{"formula": "CuAu-I ordered In0.5Ga0.5As", "case": "Si substitutional on In paired with a missing As atom, an ordered alloy", "xc": "HSE06", "remark": "the host may rearrange around Si_In–v_As(0); shallow levels aren't counted", "minimum stable defect charge q [e]": 0}
{"formula": "Nb4CuSi", "sg": "P4/mcc", "case": "(001) surface, ending in half a plane of CuSi over 4 Nb", "xc": "r2SCAN", "outward relaxation of surface Cu atoms relative to the slab center [angstrom]": 0.02, "outward relaxation of surface Si atoms relative to the slab center [angstrom]": -0.13}
{"formula": "GdP5", "sg": "P21/m", "case": "(010) surface, ending in half a plane of GdP over P", "xc": "r2SCAN", "outward relaxation of surface Gd atoms relative to the slab center [angstrom]": -0.56, "outward relaxation of surface P atoms relative to the slab center [angstrom]": 0.21}
{"formula": "tetragonal Sr3Te2S", "sg": "I4/mmm", "case": "Sr self-interstitial", "xc": "HSE06", "remark": "further charges may be stable", "ε(2+/+) − E_v [eV]": 2.12, "E_c − ε(2+/+) [eV]": 0.39}
{"formula": "monoclinic Sr3IrO6", "sg": "P21/c", "case": "(10-1) facet, top layer O, then O and O", "xc": "r2SCAN", "outward relaxation of surface O atoms relative to the slab center [angstrom]": -0.31}
{"formula": "orthorhombic Mg2(BO3)F", "sg": "Pnma", "case": "Li substitutional on Mg, site 4c at 0.13 0.25 0.57", "xc": "r2SCAN with HSE06 band edges", "remark": "further charges may be stable", "zero-phonon line (ZPL) for electron capture at q = 0 [eV]": 4.50, "reorganisation energy λ for electron capture by a centre of charge 0 [eV]": 1.45, "⟨ħω⟩ (e⁻ capture, initial q = 0) [meV]": 93, "lower limit of the Huang-Rhys parameter for electron capture at q = 0": 15.6, "classical energy barrier to non-radiative electron capture by the defect in charge state 0 [eV]": 1.60, "emission peak energy for radiative electron capture in charge state 0 [eV]": 3.04}
{"formula": "orthorhombic ScInTe3", "sg": "Cmc21", "case": "Te-on-In antisite defect, in the growth that favours it most", "xc": "r2SCAN+rVV10 with HSE06 band edges", "formation energy for E_F in the middle of the band gap [eV]": 1.16}
{"formula": "GdVO4", "sg": "I41/a", "case": "(001) surface, ending in 2 O over GdV, from the bulk band edges", "xc": "r2SCAN", "IP [eV]": 7.50}
{"formula": "K2NaNiF6", "sg": "I4/mmm", "case": "(101) surface, ending in half a plane of Na over K", "xc": "r2SCAN+U", "Ni magnetic moment (topmost sites, within atomic spheres) [μB]": 0.92}
{"formula": "MgCdGe2As4", "sg": "I-4", "case": "Al on Ge's site, site 2b at 0 0 0.5, in the growth that favours it most", "xc": "r2SCAN+rVV10 with HSE06 band edges", "formation energy (charge 0, Fermi level at VBM) [eV]": 0.86, "formation energy (charge -1, Fermi level at VBM) [eV]": 0.89}
{"formula": "monoclinic Zn2HfO4", "sg": "C2/m", "case": "(201) facet, top layer a half-occupied layer of O, then a half-occupied layer of Hf, a half-occupied layer of O and Zn, from the bulk band edges", "xc": "r2SCAN", "IP [eV]": 5.99}
{"formula": "stibioclaudetite (SbAsO3)", "sg": "P21/c", "case": "H interstitial", "xc": "r2SCAN+rVV10 with HSE06 band edges", "E_ZPL (hole capture, initial charge -1) [eV]": 2.93, "lattice relaxation energy for hole capture by the -1 charge state [eV]": 1.82, "E_em (radiative h⁺ capture, initial charge -1) [eV]": 1.11, "PL band width W(300 K) for hole capture by the -1 state [eV]": 0.75}
{"formula": "parawollastonite (CaSiO3)", "sg": "P21/c", "case": "O self-interstitial", "xc": "r2SCAN with HSE06 band edges", "ε(-/2-) − E_v [eV]": 3.60, "E_c − ε(-/2-) [eV]": 3.11}
{"formula": "monoclinic AgPO3", "sg": "P21/c", "case": "diffusion of interstitial Ag, ion charge: 1, path: the easiest", "xc": "r2SCAN on a learned potential's paths", "migration barrier [eV]": 0.28}
{"formula": "monoclinic Cd3Se2S", "sg": "Cc", "case": "F substitutional on Se, site 4a at 0.38 0.25 0.63", "xc": "r2SCAN+rVV10 with HSE06 band edges", "ε(+/0) − E_v [eV]": 1.67, "E_c − ε(+/0) [eV]": 0.02}
{"formula": "orthorhombic ordered Hf1.5Zr0.5Ga", "sg": "Fmm2", "xc": "r2SCAN", "ΔH_f [eV per atom]": -0.48}
{"formula": "orthorhombic CH10AlFN2O6P2", "sg": "Cmcm", "case": "O-on-F antisite defect", "xc": "r2SCAN+rVV10 with HSE06 band edges", "remark": "further charges may be stable", "zero-phonon line (ZPL) for electron capture at q = 0 [eV]": 4.64, "reorganisation energy λ for electron capture by a centre of charge 0 [eV]": 1.66, "⟨ħω⟩ (e⁻ capture, initial q = 0) [meV]": 85, "lower limit of the Huang-Rhys parameter for electron capture at q = 0": 19.5, "classical energy barrier to non-radiative electron capture by the defect in charge state 0 [eV]": 1.34, "emission peak energy for radiative electron capture in charge state 0 [eV]": 2.98}
{"formula": "monoclinic Sc8Te3", "sg": "C2/m", "case": "(20-1) facet, top layer Te, then Sc (out of ScTe) and Te and, on the other side, top layer Te (out of ScTe), then ScTe", "xc": "r2SCAN", "mean surface energy γ [J m-2]": 0.91, "half the trace of the mean surface stress tensor (tensile positive) [N/m]": 0.5}
{"formula": "Si2N2O", "sg": "Cmc21", "case": "N on O's site", "xc": "HSE06", "ε(+/0) − E_v [eV]": 0.29, "E_c − ε(+/0) [eV]": 6.32, "ε(0/-) − E_v [eV]": 2.12, "E_c − ε(0/-) [eV]": 4.48}
{"formula": "trigonal Mo2C", "sg": "P-31m", "case": "dilute Sr substitutional on Mo", "xc": "r2SCAN", "E_sol at the solubility limit [eV]": 3.56, "relaxation volume ΔV_rel [Å³ per solute atom]": 12.1}
{"formula": "orthorhombic HfO2", "sg": "Pca21", "case": "Y substitutional on Hf paired with a Zr substitutional on Hf", "xc": "HSE06", "ε(+/0) − E_v [eV]": 0.47, "E_c − ε(+/0) [eV]": 5.62, "ε(0/-) − E_v [eV]": 0.57, "E_c − ε(0/-) [eV]": 5.51}
{"formula": "monoclinic Cu2Al2TeS3", "sg": "C2", "case": "vanadium substitutional on Cu", "xc": "r2SCAN with HSE06 band edges", "ε(2+/+) − E_v [eV]": 0.22, "E_c − ε(2+/+) [eV]": 2.16, "ε(+/0) − E_v [eV]": 1.69, "E_c − ε(+/0) [eV]": 0.69, "ε(0/-) − E_v [eV]": 2.14, "E_c − ε(0/-) [eV]": 0.24}
{"formula": "cubic BaHg", "sg": "Pm-3m", "case": "(111) facet, top layer a half-occupied layer of Hg, then Ba", "xc": "r2SCAN", "outward relaxation of surface Hg atoms relative to the slab center [angstrom]": -0.42}
{"formula": "tetragonal Ca3Fe2O5Cl2", "sg": "I4/mmm", "case": "(103) facet, top layer a half-occupied layer of Ca, then Cl", "xc": "r2SCAN+U+rVV10", "E_SS − E_V (filled surface states) [eV]": 0.32, "offset of the empty surface band minimum below the bulk CBM [eV]": 0.32, "azimuthally averaged tensile surface stress [N/m]": 2.2}
{"formula": "Ge0.5In0.5Te", "sg": "Fm-3m", "case": "random alloy", "xc": "r2SCAN+rVV10", "average volume per atom [Å^3/atom]": 28.1}
{"formula": "rhombohedral ordered BaTe0.5Se0.5", "sg": "R-3m", "case": "(10-14) facet, top layer Ba2TeSe, then Ba2TeSe", "xc": "r2SCAN+rVV10", "outward relaxation of surface Ba atoms relative to the slab center [angstrom]": -0.07, "outward relaxation of surface Se atoms relative to the slab center [angstrom]": -0.09, "outward relaxation of surface Te atoms relative to the slab center [angstrom]": 0.08}
{"formula": "krieselite (Al2GeO4F2)", "case": "Al-on-Ge antisite defect", "xc": "r2SCAN with HSE06 band edges", "remark": "further charges may be stable", "N_unpaired (q = 0)": 1, "N_unpaired (q = -1)": 0.00}
{"formula": "wurtz-stannite Ag2CdSiS4", "case": "missing Ag atom", "xc": "HSE06", "remark": "further charges may be stable", "ε(+/-) − E_v [eV]": 0.04, "E_c − ε(+/-) [eV]": 2.16}
{"formula": "tetragonal YIr4B4", "sg": "P42/n", "case": "neutral missing B atom, B-rich", "xc": "r2SCAN", "formation enthalpy [eV]": 1.35}
{"formula": "monoclinic P2S7", "sg": "P21/c", "case": "excess electron self-trapped as a small polaron", "xc": "r2SCAN+rVV10", "self-trapping energy E_ST [eV]": 0.39, "energy level below the conduction band minimum [eV]": 1.53, "lattice distortion energy [eV]": 1.14, "hopping energy barrier E_hop [eV]": 0.39}
{"formula": "emplectite BiCuS2", "case": "S self-interstitial", "xc": "r2SCAN+rVV10 with HSE06 band edges", "ε(0/2-) − E_v [eV]": 1.21, "E_c − ε(0/2-) [eV]": 0.09}
{"formula": "YNiSi3", "sg": "Cmmm", "case": "(001) surface, ending in NiSi2 over YSi and, on the other side, ending in YSi over NiSi2", "xc": "r2SCAN", "mean surface energy γ [J m-2]": 1.77, "half the trace of the mean surface stress tensor (tensile positive) [N/m]": 1.5}